Simulation summary

Crystal	Case	Method	Remark	Mean ICOHP of the intact back bonds to Cu before the modification (surface Cu bonded to 1 N of the added atoms) [eV]	Mean ICOHP of the intact back bonds to Cu after the modification (surface Cu bonded to 1 N of the added atoms) [eV]
initially clean Cu(110) after adsorption of 1.4 N atoms per nm²	0.72 nm² supercell	r²SCAN+rVV10	from a provisional projection	-0.90	-0.77